DFT results

1. Cd3SrF8 (space group Pm-3m), under an applied pressure of 8 GPa: PBEsol static relative permittivity 6.7
2. SnLaLiP2 (space group Pmmm), lattice parameters set to LiLaPbP2 values: PBEsol density of states within about 0.2 eV of the Fermi energy 0.301 states/eV per atom